DFT (PBEsol) run on SnMoHf₂S₈, ultrathin sheet finished: density of states within about 0.2 eV of the Fermi energy = 0.409 states/eV per atom, DOS spin polarization near EF = 22.18 %, maximum site-projected spin moment = 0.358 μB
DFT (PBE) run on Al₃Ru₂Ti₃ (Pmm2), -1.6% uniaxial strain along [100] finished: total magnetic moment per atom = 0.03 μ_B/atom